Within r2SCAN molecular dynamics, one impact of a neutral 25 eV H atom on clean Si(100) surface with the p(2×2) buckled-dimer reconstruction (incident perpendicular to a 0 K slab, targeted 0.1 Å from the uppermost Si atom, undeflected path passing 0.10 Å from a top Si atom and 1.82 Å from one 1.4 Å below the top) (remark: not checked against measurements; the pseudopotentials make the closest collision's repulsion too low; one trajectory, not a mean) is found to have a kinetic energy of the reflected H of 21.42 eV, a share of its energy that the reflected H keeps of 85.7 %, an exit angle of the reflected H (from the normal) of 19 degrees and a scattering angle of the reflected H (from its incident direction) of 161 degrees.